First-principles data

| Crystal | Space group | System | Method | Remark | Result |
|---|---|---|---|---|---|
| α-cristobalite SiO2(101) with 4.9 single silanols per nm² | - | band of the symmetric C-H stretch of CH3 bonded to N (5 modes per cell) at the reacting site after the step Hf-O-H* + Zr(NMe2)4 → Hf-O-Zr(NMe2)3* + HNMe2 (earlier: HfCl4 binds at O-H and loses Cl as HCl, then H2O replaces the grafted group's Cl with OH, releasing HCl (three times)), 1.6 nm² cell | r2SCAN+rVV10 | the product may have lower forms | average bond length for the stretching mode 1.101 Å; longitudinal interatomic force constant (Cartesian IFC) of the bond 27.3 eV/Å² |
| diamond cubic Si | Fd3̄m | complex formed by a substitutional Zn atom and an interstitial Cr atom, charge +1, spin 3/2, about C3v symmetry, nucleus: Si with 4 Si at 2.34 to 2.40 Å and 1 Cr at 2.57 Å, 2.57 Å from the atom with the most spin, mean of 3 alike | HSE06 hybrid DFT | may be spin-contaminated | Voronoi spin population of the atom 0.048 electrons; local s-channel spin population (PAW-sphere projection) -0.002 electrons; l = 1 component of the spin population in the atom's PAW sphere 0.007 electrons; d-projected spin magnetization within the atom's PAW sphere 0.005 electrons |
| ZrSiO₄ | I4₁/amd | complex formed by substitutional F on the O site and a Si-site vacancy, charge 0, spin 1/2, about Cs symmetry, nucleus: Si with 4 O at 1.62 to 1.63 Å, 3.38 Å from the atom with the most spin | r2SCAN on HSE06 geometries | - | Voronoi spin population of the atom 0.000 electrons |
| amorphous Ta₂O₅ with a surface OH density of 4.7 nm⁻² | - | etch step *Ta + *OH + HF(g) + H2O(g) → *Ta-F + H2O(g) + H2O(g) (HF turning OH into H2O, with H2O as the proton's relay), at a site with one Ta that starts bonded to O at 1.88, O at 1.89, O at 1.90, O at 1.91 and O at 2.05 Å, 1.27 nm² cell | r2SCAN+rVV10 | one patch of a glass that a learned potential made; the saddle may be that of another motion; the surface is metastable, as it has a lower form; charges from the smooth valence density | Bader charge on the reacting Ta in the TS 2.98 e; Bader charge on the reacting F in the TS -0.77 e |